HSE06 on r²SCAN+rVV10 geometries gives Al-doped, O-deficient tetragonal HfO2 (P42/nmc) with Al on 6.25% of cation sites and compensating vacancies on 1.56% of O sites (clamped to the polar phase's (001) plane at +1% biaxial strain, in its own lowest orientation, one quasi-random Hf30Al2O63 cell) (remark: not checked against measurements; the tetragonal cell is distorted, and is tetragonal only on average) a calculated band gap (counting any defect levels) of 5.91 eV.

HSE06 on r²SCAN+rVV10 geometries gives tetragonal ZrO2 (P42/nmc) (clamped to the polar phase's (001) plane at 0% biaxial strain, in its own lowest orientation) (remark: not checked against measurements) a calculated band gap of 5.75 eV.